Computed values

formula; symmetry; case; method; result
PtSeTe; P3m1; Cr substituting for Pt, 1 in 9; rev-vdW-DF2; "lattice constant a 3.916 Å; lattice constant c 5.128 Å; mean distance from the doped site to its 6 nearest neighbours 2.597 Å; change in volume per atom 0.211 %"
C1 In2 O1; P-6m2; (11-20) facet, thickness t = 3.9 Å; LDA; ionization energy 5.10 eV